DFT results

At the r²SCAN+D3(BJ) level, a 2D sheet of Se6 Ti1 V2 (C2/m) (1-layer slab) shows a magnetic moment of 0.3 μB/atom.

At the PBEsol level, Al1 Co1 Rh1 Zn1(110) (F-43m) (8.2 Å thick film) shows a magnetic moment of 0.2 μB/atom.

At the HSE06 level, Al4 Fe5 Si1 (P4/mmm) shows a magnetic moment of 0.3 μB/atom.

According to HSE06, the (111) surface of Rh3Ni (Pm-3m) (8.6 Å film) (remark: doubtful: the cells may be in different spin or electronic states, so their differences needn't come from the stated change) has a magnetic moment of 0.7 μB/atom.

According to r²SCAN+rVV10, a 2D sheet of Cl2 Co1 O8 (R-3) (1-layer slab) has a magnetic moment of 0.3 μB/atom.

At the PBEsol level, a (001) film of AgNiO2 (about 7 Å thick (on the ordered crystal's own axes), with Au for the outermost Ag) shows a magnetic moment of 0.2 μB/atom.

According to r2SCAN, a (11-20) film of CoNiCu3 (about 7 Å thick, with Pt for the outermost Co) has a magnetic moment of 0.3 μB/atom.

At the HSE03 level, Ca2 Cu1 Fe1 O3 Se1 (P4/nmm) shows a magnetic moment of 0.6 μB/atom.

According to r2SCAN, Co6 Ga1 Ge1 Sc8 (I4/mmm) has a magnetic moment of 0.2 μB/atom.

According to PBEsol, Ni4Cu5 (I4/mmm) has a magnetic moment of 0.1 μB/atom.

According to HSE06, the (001) surface of CuTa2O6 (P-1) (11.9 Å film) (remark: not the ground state) has a magnetic moment of 0.1 μB/atom.

At the LDA level, Pd5Ni (P4/mmm) shows a magnetic moment of 0.4 μB/atom.

At the LDA level, Au1 Ni2 Pt3(110) (P4/mmm) (5.8 Å thick film) shows a magnetic moment of 0.4 μB/atom.

According to r2SCAN, the (11-20) surface of FeCo2Ni (R3m) (7.4 Å film) has a magnetic moment of 1.9 μB/atom.

According to PBEsol, Co3 Cr2 Fe3 Mn3 Si5 (R3m) (remark: doubtful) has a magnetic moment of 0.5 μB/atom.

At the PBEsol level, Ba1 Cu1 Mn1 Se3 (Cmcm) shows a magnetic moment of 0.7 μB/atom.